TiReSeTe3 in P3m1, trigonal, on the lattice of TiZrSeTe3; PBEsol+DMFT; largest lasting moment of a d shell in the paramagnet 0.153 μB; largest instantaneous moment of a d shell 1.521 μB; mass enhancement of the quasiparticles 1.056